First-principles data

Task: estimate the PBEsol result for a sulfur substitutional on oxygen (site 4 of 4) in Ba₃Sr₄O₇ [Immm] (1 in 14).
Answer: energy of substitution 1.88 eV

Q: What does HSE06 give for a manganese substitutional on ruthenium (site 2 of 2) in 6H-BaRuO₃ [P6₃/mmc] (1 in 6) (remark: doubtful: it includes the strain energy of another functional's geometry)?
A: The energy of substitution is -4.70 eV.

Q: What does PBEsol give for a bismuth substitutional on lead (site 3 of 3) in Pb₃TiSn₂O₉ [P3m1] (1 in 6)?
A: The energy of substitution is 1.49 eV.

Task: estimate the HSE06 result for a magnesium substitutional on titanium (12-fold site) in Ti₆CuGa₂ [P-62m] (1 in 18) (remark: doubtful: it includes the strain energy of another functional's geometry).
Answer: energy of substitution 0.29 eV

Q: What does r2SCAN give for a nickel substitutional on gold (site 1 of 3) in PtAu₃ [Pmm2] (1 in 24)?
A: The energy of substitution is 0.40 eV.

Task: estimate the LDA result for a silicon substitutional on antimony in Sn₂Sb₂Se₅ [P-3m1] (1 in 8) (remark: doubtful: it includes the strain energy of another functional's geometry).
Answer: energy of substitution 0.53 eV

Q: What does PBEsol give for Zn substituting for Ni in Ni3CuS8 [R-3] (1 in 6)?
A: The energy of substitution is 0.02 eV.

Task: estimate the MACE-MPA-0 (machine-learned potential) result for a tin substitutional on lead in SrYPb₆ [Fm-3m] (1 in 24).
Answer: energy of substitution -0.10 eV

Q: What does vdW-DF2 give for a sodium substitutional on copper in chalcopyrite CuBSe₂ (1 in 8) (remark: doubtful: it includes the strain energy of another functional's geometry)?
A: The energy of substitution is -1.19 eV.

Q: What does PET-MAD-S 1.6 (machine-learned potential) give for Pb substituting for Sn in SnZrNb2S8 [P3m1] (1 in 4) (remark: doubtful: it includes the strain energy of another functional's geometry)?
A: The energy of substitution is 1.44 eV.

Task: estimate the r2SCAN+SOC result for a gallium substitutional on mercury (site 2 of 2) in Hg₃Zn₂Te₅ [C2] (1 in 9) (remark: doubtful: it includes the strain energy of another functional's geometry).
Answer: energy of substitution 0.50 eV

Q: What does MACE-MPA-0 (machine-learned potential) give for a silicon substitutional on carbon in antiperovskite Ni₃ZnC (1 in 8)?
A: The energy of substitution is 0.75 eV.